Simulation summary

crystal	symmetry	case	expt.	functional	remark	result
Mg3ZnO4	P-43m, no. 215	-	-	WC	-	formation energy -2.40 eV/atom
chalcopyrite MgSiAs2	I-42d, no. 122	(001)-plane biaxial strain: +1.5%	-	DFT (r2SCAN)	-	energy relative to the unstrained cell 2.368 meV/atom; mean in-plane stress, positive in tension 1.067 GPa
Cu3AsS4	P-43m, no. 215	-2% axial strain in the [110] direction	-	PET-OMat-S (machine-learned potential)	-	lowest optical phonon at the zone centre (negative if imaginary) 73.13 cm⁻¹
Ba2Ta2Se2OF2	I4/mmm, no. 139	-	-	hybrid DFT (HSE06)	-	volume 19.4 Å³/atom
Ag2CdSnSTe3	Cm, no. 8	-3% axial strain in the [010] direction	-	GW (G0W0@r2SCAN)	-	calculated band gap 0.55 eV
Ag2HgSnS4	I-42m, no. 121	-1% axial strain in the [001] direction	unstrained Ag2HgSnS4 (wurtzite-stannite, Pmn21): band gap = 1.32 eV	hybrid DFT (HSE06)	-	calculated band gap 1.00 eV
GaCl2I	P-1	-	-	r2SCAN+D3(BJ)	-	lowest optical phonon at the zone centre (negative if imaginary) 35.36 cm⁻¹
NiAs-type ScTe	-	(11-20)-plane biaxial strain: +2%	-	MACE-MPA-0 (machine-learned potential)	without LO-TO splitting	highest zone-center phonon 166 cm-1